Simulation summary

[PBE] Hf3Nb2Ga3 in P63/mcm (remark: doubtful: it includes the strain energy of another functional's geometry): formation enthalpy = -0.4 eV per atom
[PBEsol] BaZnCd2O4 in P4/mmm: formation enthalpy = -1.1 eV per atom
[SevenNet-0 (machine-learned potential)] InB3P2Sb2 in R3m: formation enthalpy = 0.2 eV per atom
[PET-OMAD-S (machine-learned potential)] Cd2MgSe3 in I-4m2: formation enthalpy = -0.8 eV per atom
[SCAN] CuPt-ordered InGaAs2 (remark: doubtful: it includes the strain energy of another functional's geometry): formation enthalpy = -0.3 eV per atom
[PBE] HfZr3Se8 in P-4m2: formation enthalpy = -1.1 eV per atom
[r2SCAN] Cd3Zn3S5Se in P3m1: formation enthalpy = -0.8 eV per atom
[PBE+D3(BJ)] ZrMo3S8 in P-6m2: formation enthalpy = -1.1 eV per atom
[BLYP] ZrOHCl in Pmm2: formation enthalpy = -1.4 eV per atom
[PBEsol] MnZn5Te6 in P3m1 (remark: doubtful: it includes the strain energy of another functional's geometry): formation enthalpy = -0.3 eV per atom
[PBE+U] CaCuMnF6 in P-31c: formation enthalpy = -3.0 eV per atom
[PBE+D3(BJ)] VBrCl in Cm: formation enthalpy = -1.1 eV per atom
[PBEsol] Cd3MgS3Se in P3m1: formation enthalpy = -0.8 eV per atom
[PBE+U] RbK2CrF6 in Fm-3m: formation enthalpy = -3.1 eV per atom
[r2SCAN] Al2TaVO8 in P2: formation enthalpy = -3.0 eV per atom
[PBEsol] NbReS2Se2 in P-6m2 (remark: doubtful: it includes the strain energy of another functional's geometry): formation enthalpy = -0.6 eV per atom